Calculated properties

gas-phase ligand exchange between GaH(CH3)2 and AlH3 to form GaH2(CH3) and AlH2(CH3) by CCSD(T)//ωB97X-D3(BJ) (remark: not checked against measurements) => reaction enthalpy at 298 K -6.9 kJ/mol
gas-phase proton-transfer reaction AlH2Cl + H2 → AlH3 + HCl by ωB97M-V//ωB97X-D3(BJ) => reaction enthalpy at 298 K 150.8 kJ/mol, Gibbs energy of reaction at 100 °C and 1 bar 147.0 kJ/mol, Gibbs energy of reaction at 200 °C and 1 bar 146.2 kJ/mol, Gibbs energy of reaction at 300 °C and 1 bar 145.6 kJ/mol, Gibbs energy of reaction at 400 °C and 1 bar 145.2 kJ/mol